Calculated properties

At the RPBE//rev-vdW-DF2 level, the reaction Ta(HBr)NBr3* → TaNBr3* + HBr* on N-terminated ε-TaN(10-11) (remark: the saddle has no imaginary mode on a rigid slab) shows an intrinsic activation energy of the surface step, from the adsorbed reactant of 0.41 eV.
At the r2SCAN-D4//ωB97X-D3(BJ) level, the gas-phase ion-pair formation e⁻ + SnMeBr2 → SnMeBr⁺ + Br⁻ + e⁻ (remark: not checked against measurements) shows a 0 K thermochemical threshold energy of 7.16 eV.
According to ωB97M-V//ωB97X-D3(BJ), gaseous PEt2 (name: diethylphosphorus) has a contribution of phosphorus 3p atomic orbitals to the molecular orbital that loses an electron on vertical ionization of 89 %, a contribution of hydrogen 1s atomic orbitals to the molecular orbital that loses an electron on vertical ionization of 10 % and a root-mean-square radius of the orbital emptied on vertical ionisation of 1.6 Å.
At the r2SCAN ΔSCF level, an In atom (with a share of the trapped electrons; neighbours O at 2.17, 2.21, 2.23 and 2.29 Å; nearest metal In at 2.87 Å; 1.83 Å from the defect) at an O vacancy (charge 0; the missing O was bonded to 2 In and 1 Ga; nearest metals In at 1.6 Å, In at 1.8 Å, Ga at 2.2 Å, Ga at 3.6 Å and Ga at 3.7 Å) in amorphous oxide of In and Ga in the atomic ratio 1:1 (remark: not checked against measurements; a learned potential made the glass) shows an In 3d core-level shift (CLS) from the mean In binding energy in the pristine film of -0.38 eV.
According to rev-vdW-DF2, O/CoAl(110) (Al–Co-terminated surface) (oxygen in the energetically favored site, area density 1.5 nm⁻²) (remark: this method missed its lab check on pure metals) has an O adsorption energy E_ads referenced to gas-phase H₂O minus H₂ (negative values are exothermic) of -0.83 eV.
At the rev-vdW-DF2//r2SCAN+rVV10 level, the reaction Ga* + H(Me2amd)(g) → Ga(Me2amd)* + H* (on O) (Me2amd = N,N'-dimethylacetamidinate) at a top Ga atom (originally bonded to 3 O) on bare β-Ga2O3(010) (1.37 nm² cell) (remark: not checked against measurements; the surface is metastable, as it has a lower form) shows a reaction energy of the ligand's uptake of -3.30 eV.
At the transition-state theory on r2SCAN+rVV10 level, HfCl4 adsorbed on a full inhibitor layer of acetic acid (bound by AcOH + OH* → C2H3O2* + H2O; 3.4 per nm²) on amorphous SiO₂ with 4.1 OH/nm² (slab cell with a surface area of 1.45 nm²) (remark: not checked against measurements; one patch of a glass that a learned potential made; the slab has a lower form; with estimated vibrations) shows an Arrhenius activation energy of molecular desorption at 250 °C of 1.36 eV, a lg(A/s⁻¹) for desorption of the undissociated molecule, T = 250 °C of 17.8, a decadic logarithm of the molecular desorption rate constant in s⁻¹ at 150 °C of 1.6, a decadic logarithm of the molecular desorption rate constant in s⁻¹ at 250 °C of 4.7 and a decadic logarithm of the molecular desorption rate constant in s⁻¹ at 350 °C of 6.8.
According to r2SCAN+rVV10, the Ag(001)/P4mm-BaTiO₃(001)/Ag(001) junction in short circuit (17 cation planes thick, ending in TiO2, fcc Ag strained to fit the film, abrupt single-domain model) (remark: this method missed its lab check; sensitive to the k-mesh; sensitive to spin; carriers spilled into the film in r2SCAN+rVV10, so barriers and fields reflect a pinned band edge, not the interface; includes any change in the interface's bonding) has a Δφ_Bn on switching P from pointing toward the electrode to pointing away from it of 0.05 eV, a Δφ_Bn on switching P from pointing toward the electrode to pointing away from it, scaled to the thick-film limit of 0.09 eV and a λ_eff of 0.012 Å.
According to HSE06, substitutional H on an O site (H_O) in amorphous InGaZnO₄ quenched at 270 K/ps (mean over 4 sites with 1 In + 1 Ga + 2 Zn around the site) (remark: a learned potential made the glass; not checked against measurements; in r2SCAN it would probably ionise first at some sites) has an E_a,min of a single metal-to-metal H hop, q = +1 of 1.38 eV.
At the r2SCAN on r2SCAN+rVV10 geometries level, a Ga atom (bonded to 4 Mo of the surface) of reacted GaCl3 (split into Ga (on Mo) and 3 × Cl (on Mo)) on clean Mo(110) surface (adsorbate coverage of 0.89 per nm²) (remark: other products may be lower) shows an atoms-in-molecules (AIM) charge on Ga in the ground state of -0.11 e, a Bader charge on Ga in the core-hole state, including the charge of the hole of -0.28 e and a Bader electrons gained by the adsorbate upon core-hole creation (overestimates the charge transfer) of 1.16.
At the r2SCAN-D4//ωB97X-D3(BJ) level, the gas-phase ion-pair formation e⁻ + OsMe3 → OsMe2⁺ + CH3⁻ + e⁻ (remark: not checked against measurements) shows a 0 K thermochemical threshold energy of 10.11 eV.
At the transition-state theory with Eckart tunneling on PW6B95-D3(BJ)//ωB97X-D3(BJ) level, the gas-phase abstraction Co(tmeda)Cl2 + CH3 → Co(CH3N(CH3)CH2CHN(CH3)CH3)Cl2 + CH4 (tmeda: tetramethylethylenediamine) (remark: not checked against measurements; spin-contaminated) shows a common logarithm of the high-pressure limiting rate coefficient in cm³ molecule⁻¹ s⁻¹ at 100 °C of -16.9, a common logarithm of the high-pressure limiting rate coefficient in cm³ molecule⁻¹ s⁻¹ at 200 °C of -16.3, a common logarithm of the high-pressure limiting rate coefficient in cm³ molecule⁻¹ s⁻¹ at 300 °C of -15.8 and a common logarithm of the high-pressure limiting rate coefficient in cm³ molecule⁻¹ s⁻¹ at 400 °C of -15.4.
According to RPBE//rev-vdW-DF2, transfer of one H atom from adsorbed cyclo[C(CHCH₃)CHCHCHCH] to the surface, giving cyclo[C(CHCH₂)CHCHCHCH]*, on the aluminum-terminated (100) facet of RuAl (remark: not checked against measurements) has an energy change of the surface reaction, each species adsorbed on its own of 0.48 eV.
According to scalar-relativistic CCSD(T), a neutral Sc atom interacting with a neutral Bi atom in vacuum (lowest state found, E(AB) − E(A) − E(B)) (remark: not checked against measurements; lacks spin-orbit coupling, which matters here) has an interatomic potential energy U(r) at r = 1.8 Å of 8.687 eV, an interatomic potential energy U(r) at r = 2 Å of 2.712 eV, an interatomic potential energy U(r) at r = 2.2 Å of -0.106 eV and an interatomic potential energy U(r) at r = 2.4 Å of -1.202 eV.
At the r²SCAN level, a cobalt-for-ruthenium substitution in Ru₂Al₃ (space group I4/mmm, tetragonal) shows an Ω_rel (supercell size: 245 sites) of -3.4 Å3, a separation between the defect atom and its nearest Al neighbour of 2.48 Å and a Bader charge of the Co defect atom of -1.76 e.
According to optB88-vdW//rev-vdW-DF2, CH₃NC(CH₃)NCH₂ on Al/Rh-terminated RhAl(110) (remark: the same calculation in rev-vdW-DF2 missed its lab check on binding energies) has a free energy of adsorption with harmonic vibrational contributions at 200 °C and 10 Pa of -1.09 eV, a free energy of adsorption with harmonic vibrational contributions at 300 °C and 10 Pa of -0.79 eV and a free energy of adsorption with harmonic vibrational contributions at 400 °C and 10 Pa of -0.49 eV.